model 3 of a 4H-SiC slab with SiO2-covered polar surfaces, C atom (bonded to 4 Si at 1.90 to 1.96 Å; 1.9 Å from the defect's centre; 1.2 Å into the 4H-SiC from the interface at the Si face (0001) of 4H-SiC) at a Si dangling bond (backed by three C) (charge 0; spin moment 1 μB; 0.7 Å into the 4H-SiC from the interface at the Si face (0001) of 4H-SiC) in a stack
functional: PBEsol ΔSCF on HSE06 geometries
remark: atoms' shifts narrowly missed their lab check; one small model of the interface; the mean of any spin-split line
C 1s CLS vs. the same atom with the defect absent: 0.04 eV

bare NiAl (110) substrate, C atom (bonded to O and S, and to 2 Ni of the surface) of intact adsorbed COS, areal coverage of 1.08 per square nanometer
functional: RPBE ΔSCF on r²SCAN+rVV10 geometries
remark: not checked against measurements; at best metastable, as a reacted form is lower
binding-energy shift ΔEb of the C 1s photoemission peak after adding the work function of the surface without adsorbates, taking C attached to O and S in gas-phase COS as zero: -4.97 eV

bare W(110) slab, C atom (in C6H5CoO; bonded to O and Co, and to 3 W of the surface) of reacted CoCp(CO)2 (split into C6H5CoO (on W) and CO (on W)), areal coverage of 0.88 per square nanometer
functional: r²SCAN ΔSCF on r²SCAN+rVV10 geometries
remark: not checked against measurements; other products may be lower
C 1s binding energy shift vs. C bound to O and Co in gaseous CpCo(CO)2 (adsorbate-free surface's work function added): -3.63 eV
initial-state part of the C 1s shift (relative to C bonded to O and Co in gaseous CoCp(CO)2, after adding the adsorbate-free surface's work function): 0.01 eV
final-state (screening) part of the C 1s shift (relative to C bonded to O and Co in gaseous CoCp(CO)2, after adding the adsorbate-free surface's work function): -3.64 eV

Ru(0001) surface with a 1/4 ML p(2×2) oxygen adlayer in hcp hollow sites, C atom (bonded to 2 H and 2 C) of intact adsorbed Si(nPr)Cl3, areal coverage of 0.99 per square nanometer
functional: r²SCAN ΔSCF on r²SCAN+rVV10 geometries
remark: not checked against measurements; at best metastable, as a reacted form is lower
core-level C 1s binding-energy shift (relative to C bonded to 2 H and 2 C in gaseous Si(nPr)Cl3, after adding the adsorbate-free surface's work function): -0.87 eV
initial-state part of the C 1s shift (relative to C bonded to 2 H and 2 C in gaseous Si(nPr)Cl3, after adding the adsorbate-free surface's work function): 0.78 eV
final-state (screening) part of the C 1s shift (relative to C bonded to 2 H and 2 C in gaseous Si(nPr)Cl3, after adding the adsorbate-free surface's work function): -1.65 eV

bare Mo(110), C atom (bonded to 3 H and C; one of 3 alike) of intact adsorbed NEt3, coverage 0.89 per nm²
functional: PBEsol ΔSCF on r²SCAN+rVV10 geometries
remark: not checked against measurements; the hole is probably overscreened in this small cell; a charge-transfer final state, so the main line may lie higher
core-level C 1s binding-energy shift (relative to C bonded to 3 H and C in gaseous NEt3, after adding the adsorbate-free surface's work function): -0.02 eV

(101)-oriented α-cristobalite SiO2 with a single-silanol surface concentration of 4.9 × 10¹⁴ cm⁻², C atom (in C7H19HfN2O; bonded to 3 H and O) of the adsorbed product of the step O-Hf(NEtMe)3* + MeOH → O-Hf(NEtMe)2(OMe)* + HNEtMe (earlier: Hf(NEtMe)4 binds at O-H and loses NEtMe as HNEtMe), areal coverage of 0.61 per square nanometer
functional: r²SCAN ΔSCF on r²SCAN+rVV10 geometries
remark: not checked against measurements; the product may have lower forms
C 1s CLS (reference: C bonded to 3 H and O in gas-phase MeOH): -0.87 eV
initial-state part of the C 1s shift (relative to C bonded to 3 H and O in gaseous MeOH): 0.41 eV
final-state (screening) part of the C 1s shift (relative to C bonded to 3 H and O in gaseous MeOH): -1.28 eV

hydroxylated monoclinic HfO2(-111), with 2.3 terminal OH and 2.3 bridging OH per nm², C atom (in C9H24HfN3; bonded to 3 H and C; one of 3 alike) of the adsorbed product of the step O-H* + Hf(NEtMe)4 → O-Hf(NEtMe)3* + HNEtMe, coverage 0.76 per nm²
functional: r²SCAN ΔSCF on r²SCAN+rVV10 geometries
remark: not checked against measurements; the product may have lower forms
C 1s binding energy shift relative to C bonded to 3 H and one C in gas-phase Hf(NEtMe)4: -0.15 eV
initial-state part of the C 1s shift (relative to C bonded to 3 H and C in gaseous Hf(NEtMe)4): 0.57 eV
final-state (screening) part of the C 1s shift (relative to C bonded to 3 H and C in gaseous Hf(NEtMe)4): -0.72 eV

beta-Si3N4, (Ti_Si–C_N) defect complex, charge -1, on the N site with 3 Si at 1.73 to 1.74 Å, atom: C with 2 Si at 1.75 Å and 1 Ti at 1.86 Å, part of the defect
functional: r²SCAN ΔSCF
remark: such values missed their lab check
C 1s BE shift referenced to the carbon-on-silicon defect with charge 0: -8.88 eV
initial-state contribution to the C 1s core-level shift relative to substitutional C on the Si site in charge state 0: -8.36 eV
final-state screening term in ΔEB(C 1s) relative to C_Si(q = 0): -0.52 eV